| formula | space group | system | theory | conduction band minimum below the vacuum level [eV] |
|---|---|---|---|---|
| Mg2CdO3 | Cc | (33-1) surface, ending in O over Mg2CdO, from the bulk band edges | r²SCAN | 3.7 |
| In2PbS4 (101) surface | Pnma | outermost layer S, subsurface In, from the bulk band edges | r²SCAN | 5.1 |
| AsGaSe5Sr2 (100) surface | Cmc21 | outermost layer AsGaSe5Sr2, subsurface AsGaSe5Sr2, from the bulk band edges | r2SCAN+rVV10 | 3.4 |
| BaCuS2ScSe (130) surface | Cmcm | outermost layer Cu, subsurface Ba, from the bulk band edges | HSE06 | 2.6 |
| CuLa2S4 (001) surface | P21/c | outermost layer S, subsurface S and La, from the bulk band edges | r²SCAN | 3.2 |
| columbite-type NiO6V2 (110) surface | - | outermost layer O, subsurface O and NiV, from the bulk band edges | HSE06 | 5.9 |
| CsB9H14 | P-1 | (100) surface, ending in H (out of CsH) over half a plane of H, half a plane of H, Cs (out of CsH) and B, from the bulk band edges | HSE06 | 1.5 |
| HgS4Zn3 (110) surface | Pmn21 | outermost layer S, subsurface Zn and S, from the bulk band edges | r²SCAN | 4.3 |
| Ca4Al2Si2O11 | C2 | (100) surface, ending in Ca over half a plane of O and O, from the bulk band edges | HSE06 | 0.0 |
| In4As3P | Pmm2 | (010) surface, ending in InAs over InP, from the bulk band edges | r2SCAN+rVV10 | 4.8 |
| CuSnIrS4 | Imma | (103) surface, ending in Cu over 2 S, from the bulk band edges | HSE06 | 4.5 |
| gamma-MnP4 (010) surface | - | outermost layer 2 P, subsurface P, from the bulk band edges | HSE06 | 4.0 |